crystal & space group & method & formation energy per atom [eV atom⁻¹] & measured \\
\hline
LaLu3Pd2 & P4/mmm, no. 123 & DFT-r2SCAN & -0.60 & - \\
CrMnSi4 & P2, no. 3 & DFT-r2SCAN & -0.19 & - \\
GeIrTe & P213 & r2SCAN+rVV10 & -0.21 & - \\
RuSi & Pnma, no. 62 & DFT-r2SCAN & -0.58 & RuSi (phase not stated): formation enthalpy = -0.438 eV/atom (298 K) \\
BaSbAs & P21/m, no. 11 & r2SCAN+rVV10 & -0.96 & - \\
Ir6Zn2B & Fm-3m, no. 225 & DFT-r2SCAN & -0.08 & - \\
PbAs & P63/mmc, no. 194 & DFT (LDA) & 0.10 & - \\
Mg2IrTcO6 & P1, no. 1 & DFT-r2SCAN & -1.91 & - \\
KInSb4 & Pnma, no. 62 & DFT-r2SCAN & -0.32 & - \\
K5AlO4 & Pbca, no. 61 & DFT-r2SCAN & -1.85 & - \\
α-PbO & P4/nmm, no. 129 & optB86b-vdW & -1.19 & formation enthalpy = -51.5 kcal/mol (litharge, 298 K) \\
Pt6SbAsTe2 & R3m, no. 160 & r2SCAN+D4 & -0.30 & - \\
PrFeO4 & P2/c, no. 13 & DFT-r2SCAN & -2.20 & - \\
W4Al3B4 & Immm, no. 71 & DFT-PBEsol & -0.33 & - \\
KNbS2 & P63/mmc & DFT-r2SCAN & -1.40 & - \\
Cs2RbGaOS2 & P21/c, no. 14 & DFT-r2SCAN & -1.51 & - \\